We ran PBE0 on indium-site cadmium (Cd_In) in MgIn₂TiN₄ in P6̄m2 (1/8 substitution) (remark: doubtful) and found that its total spin magnetic moment of the cell is 1 μ_B. When P substituting for O (site 1 of 8) in SiO2 in P1 (1 in 16) is calculated with PBE, the total spin magnetic moment of the cell is 1 μ_B and the largest local spin magnetic moment μ_spin is 0.370 μ_B. We ran PBE on a neutral yttrium self-interstitial (Yᵢ) in hexagonal yttrium oxide in P3̄m1 (30-atom simulation cell) (remark: doubtful) and found that its total spin magnetic moment of the cell is 0.123 μ_B and its largest local spin magnetic moment μ_spin is 0.049 μ_B. We ran PBEsol on chromium-site vanadium in a sheet of GeCrTe₃ (dopant: V, 25%) and found that its total spin magnetic moment of the cell is 11 μ_B and its largest local spin magnetic moment μ_spin is 2.885 μ_B. We ran PBE on a neutral Ga vacancy (site 1 of 5) in Ga5AlN6 in Cm (24-atom cell) (remark: doubtful) and found that its total spin magnetic moment of the cell is 2.999 μ_B. When a neutral lithium vacancy (V_Li) in lithium fluoride in I4/mmm (+0.5% biaxial strain in the (001) plane, 32-atom supercell) is calculated with PBE, the total spin magnetic moment of the cell is 1 μ_B and the largest local spin magnetic moment μ_spin is 0.083 μ_B. We ran PBE on a neutral Ge interstitial in Ge5Si in R3 (24-atom cell) (remark: doubtful: the moment doesn't fit the electron count, so bands are partly filled on this k-mesh) and found that its total spin magnetic moment of the cell is 0.696 μ_B and its largest local spin magnetic moment μ_spin is 0.056 μ_B. We ran HSEsol on mercury-site indium (In_Hg) in HgMnTe₂ in P4̄m2 (1/8 substitution) and found that its total spin magnetic moment of the cell is 1 μ_B and its largest local spin magnetic moment μ_spin is 4.391 μ_B. We ran PBEsol on fluorine-site oxygen (O_F) in strontium hydride fluoride in I4̄m2 ((001)-oriented, in-plane biaxial strain of +0.75%, 1 of 8 sites doped) and found that its total spin magnetic moment of the cell is 1 μ_B and its largest local spin magnetic moment μ_spin is 0.418 μ_B. When antimony-site tin (Sn_Sb) in In₃As₂Sb in P3m1 (1/4 substitution) is calculated with r²SCAN+rVV10 (remark: doubtful: the moment doesn't fit the electron count, so bands are partly filled on this k-mesh), the total spin magnetic moment of the cell is 0.667 μ_B and the largest local spin magnetic moment μ_spin is 0.189 μ_B. When sulfur-site phosphorus (P_S) (site 2 of 2) in ordered MgS₀.₈Se₀.₂ in I4̄m2 (dopant: P, 12.5%) is calculated with PBE0 (remark: doubtful), the total spin magnetic moment of the cell is 1 μ_B. We ran PBEsol on a neutral zirconium vacancy (V_Zr) (site 1 of 2) in ordered Zr₀.₇₅Hf₀.₂₅O₂ in Amm2 (24-atom simulation cell) and found that its total spin magnetic moment of the cell is 4 μ_B and its largest local spin magnetic moment μ_spin is 0.622 μ_B. When a neutral Sb-on-In antisite (next to 1 As, 1 P and 2 Sb) in In4PAs2Sb in Pm (32-atom cell) is calculated with PBE+D3 (remark: doubtful), the total spin magnetic moment of the cell is 0.334 μ_B and the largest local spin magnetic moment μ_spin is 0.122 μ_B. We ran PBE on selenium-site arsenic (As_Se) in Cd₆S₅Se in P3m1 (1/4 substitution) (remark: doubtful: the moment doesn't fit the electron count, so bands are partly filled on this k-mesh) and found that its total spin magnetic moment of the cell is 0.557 μ_B and its largest local spin magnetic moment μ_spin is 0.338 μ_B. We ran PBEsol on P substituting for Se (next to 1 Cd and 3 Mg) in MgCdSe2 in P3m1 (12.5% P) (remark: doubtful: the moment doesn't fit the electron count, so bands are partly filled on this k-mesh) and found that its total spin magnetic moment of the cell is 0.747 μ_B and its largest local spin magnetic moment μ_spin is 0.358 μ_B. We ran PBEsol on nitrogen-site carbon (C_N) (site 4 of 4) in ordered In₀.₂₅Ga₀.₇₅N in Pc (dopant: C, 12.5%) (remark: doubtful) and found that its total spin magnetic moment of the cell is 0.436 μ_B and its largest local spin magnetic moment μ_spin is 0.124 μ_B. When a neutral tin-on-manganese antisite defect (Sn_Mn) in ilmenite-type manganese metastannate (40-atom simulation cell) is calculated with vdW-DF-C09, the total spin magnetic moment of the cell is 5 μ_B and the largest local spin magnetic moment μ_spin is 4.507 μ_B. We ran PBE on a neutral aluminum vacancy (V_Al) (next to 1 P and 3 Sb) in ordered AlP₀.₅Sb₀.₅ in R3m (28-atom simulation cell) (remark: doubtful) and found that its total spin magnetic moment of the cell is 0.245 μ_B and its largest local spin magnetic moment μ_spin is 0.019 μ_B. When oxygen-site nitrogen (N_O) (site 2 of 2) in barium zirconate in Cmmm (4.17% N-doped, under +0.8% (110) epitaxial strain) is calculated with PBEsol, the total spin magnetic moment of the cell is 1 μ_B and the largest local spin magnetic moment μ_spin is 0.619 μ_B. When a neutral calcium vacancy (V_Ca) (3-fold site) in orthorhombic dicalcium silicide (24-atom simulation cell) is calculated with PBE (remark: doubtful: the moment doesn't fit the electron count, so bands are partly filled on this k-mesh), the total spin magnetic moment of the cell is 0.894 μ_B and the largest local spin magnetic moment μ_spin is 0.057 μ_B. We ran r²SCAN+D3(BJ) on a neutral gallium vacancy (V_Ga) (site 5 of 5) in Ga₅AlN₃P₃ in P3m1 (48-atom simulation cell) (remark: doubtful: the moment doesn't fit the electron count, so bands are partly filled on this k-mesh) and found that its total spin magnetic moment of the cell is 1.514 μ_B and its largest local spin magnetic moment μ_spin is 0.366 μ_B. We ran mBJ on silicon-site vanadium (site 1 of 2) in ZrSi₅N₈ in I4̄ (1/10 substitution) (remark: doubtful) and found that its total spin magnetic moment of the cell is 1 μ_B. When germanium-site bismuth (Bi_Ge) in ordered Ge₀.₅Si₀.₅O₂ in C2 (1/6 substitution) is calculated with PBE+D3(BJ), the total spin magnetic moment of the cell is 1 μ_B and the largest local spin magnetic moment μ_spin is 0.240 μ_B. When a neutral Ta vacancy (site 2 of 2) in LiAgTa2O6 in R3 (40-atom cell) is calculated with PBE+rVV10L, the total spin magnetic moment of the cell is 1 μ_B and the largest local spin magnetic moment μ_spin is 0.324 μ_B.